Calculated properties

r2SCAN meta-GGA gives tetragonal Ca1 Co1 Fe1 Si2 (I$\bar{4}$m2) a bare plasma frequency ω$_{pl}$ of 2.30 eV, a square root of the mean-square Fermi velocity of 2.52 ×10⁵ m/s, a ρ$_{0λ}$ product of 25.3 ×10⁻¹⁶ Ω m², an ω$_{p}$,min of 1.98 eV, a largest intraband plasma frequency of 2.44 eV and a product of resistivity and electron mean free path along the most favourable axis of 22.9 ×10⁻¹⁶ Ω m².
r2SCAN meta-GGA predicts that Y3Rh2PdSn3 (P-62m) has a D(E$_{F}$) with spin-orbit interaction of 0.39 per eV per atom.
r2SCAN meta-GGA predicts that tetragonal Si4 Sr3 (P4$_{2}$/mnm) has a bandgap pressure coefficient α$_{P}$ of -30.7 meV/GPa, a computed hydrostatic deformation potential of the gap (dE_g/dlnV) of 1.27 eV, a computed derivative of the smallest direct gap with respect to ln V of 2.34 eV and a bulk modulus of 41.4 GPa.
HSE06 hybrid DFT predicts that MnNbMoO6 (P42nm) has a computed smallest direct band-gap energy E$_{g}$,dir of 1.88 eV.